Computed values

We ran r2SCAN on BaSrZnMoO6 (space group F-43m) and found that its ε(0) is 46.2.
We ran r2SCAN on CdSiP2 (space group I-42d) (+2% biaxial strain in the (100) plane) and found that its ε(0) is 12.4.
When Li2RbPSe3S (space group No. 8) is calculated with r2SCAN, the ε(0) is 7.4.
We ran r2SCAN on ordered K3Au2Br0.5Cl0.5 (space group No. 139) (remark: doubtful) and found that its ε(0) is 8.9.
We ran PBEsol on ScGaAlN3 (space group No. 107) (remark: doubtful) and found that its ε(0) is 62.3.
We ran r2SCAN on ordered Ba0.5Sr1.5AuO2I (space group No. 8) and found that its ε(0) is 8.3.
When Mg2BeS3 (space group No. 9) ([010], [001] shear strain component = +4.5%) is calculated with PBEsol, the ε(0) is 7.4.
When calcium dicarbide-III (space group No. 12) is calculated with r²SCAN+D3(BJ)-ATM, the ε(0) is 8.6.
We ran r2SCAN on MgSnBr6 (space group R-3) (-3% biaxial strain in the (0001) plane) and found that its ε(0) is 10.7.
We ran r2SCAN on ZnGa2HfN4 (space group I-42m) and found that its ε(0) is 10.9.
When BaGa2Se4 (space group No. 66) is calculated with PBEsol, the ε(0) is 10.2.
We ran PBEsol on CsRb2MgBr5 (space group No. 71) (ε_biax = -0.75% in the (100) plane) and found that its ε(0) is 7.2.
We ran r2SCAN on indium orthovanadate (space group No. 88) and found that its ε(0) is 20.0.
When cadmium monosulfide (space group No. 136) is calculated with PBEsol (remark: doubtful), the ε(0) is 9.1. When CdS (hexagonal, P63mc) is measured, the static permittivity is 8.9 (single crystal).
We ran PBEsol on copper(I) tetracyanoborate (space group No. 215) (ε_biax = -1.6% in the (001) plane) and found that its ε(0) is 3.4.
When Li7O2Cl3 (space group I4/mmm) (at 1.5 GPa) is calculated with r2SCAN, the ε(0) is 14.8.
We ran r2SCAN on AgZn2AlSe3S (space group Cm) and found that its ε(0) is 9.0.
We ran PBEsol on Cs2WO2S2 (space group C2/c) and found that its ε(0) is 6.3.
When Y2Pd2O5 (space group No. 84) is calculated with r2SCAN, the ε(0) is 17.4.
We ran PBEsol on Sr2Cu2SSeF2 (space group No. 99) and found that its ε(0) is 13.1.
When ordered Mg0.6Zn0.4S (space group No. 12) is calculated with PBEsol, the ε(0) is 34.7.
We ran r2SCAN on SrNiTeO6 (space group P312) (+2.4% biaxial strain in the (0001) plane) and found that its ε(0) is 10.5.
When SrMgF4 (space group I41/a) is calculated with r2SCAN, the ε(0) is 10.3.
We ran PBEsol on CsRbPdH4 (space group P-4n2) and found that its ε(0) is 6.4.